Computed values

PBE0-D3(BJ)/SMD//B3LYP-D4 with 12 explicit outer waters gives the equilibrium [TaO(OH)4(H2O)]⁻ + C7H6O3 ⇌ [TaO(C7H4O3)(OH)2(H2O)]⁻ + 2 H2O in aqueous solution (ligand, in any protonation state: salicylate) (remark: not checked against measurements, and ωB97M-V/SMD's mean absolute error on binding constants is 2.5 log units) a log K at 25 °C of 11.0.